DFT results

a single Nb adatom on Au(111)
functional: GGA-PBEsol
remark: the same calculation in r2SCAN+rVV10 missed its lab check on metal adatoms; the adatom is metastable, as it's lower once it enters or rearranges the surface
atomic adsorption energy with respect to the isolated atom (negative means binding): -4.228 eV

single Ta atom adsorbed on the Ru(0001) surface at a biaxial tensile strain of 3%
functional: GGA-PBEsol
remark: the same calculation in r2SCAN+rVV10 missed its lab check on metal adatoms
atomic adsorption energy with respect to the isolated atom (negative means binding): -8.837 eV

isolated Ru adatom on 2 ML of pseudomorphic Zn on Cu(100)
functional: r2SCAN+rVV10
remark: this method missed its lab check on metal adatoms; a lower site may have been missed; the adatom is metastable, as it's lower once it enters or rearranges the surface; the adatom is partly embedded, or the surface buckles under it; the added element's arrangement is assumed
atomic adsorption energy with respect to the isolated atom (negative means binding): -4.597 eV